DFT results

Sr₂LaCu₂GaO₇ (space group Ima2) by r²SCAN → mean Bader atomic volume of strontium 16.4 Å^3, mean Bader atomic volume of lanthanum 17.1 Å^3, mean Bader atomic volume of copper 10.1 Å^3, mean Bader atomic volume of gallium 9.6 Å^3, mean Bader atomic volume of oxygen 13.6 Å^3
Zr₂Co₃Cu (space group P6₃/mmc) by r²SCAN → average spin moment per Co atom including induced moments 1.14 μB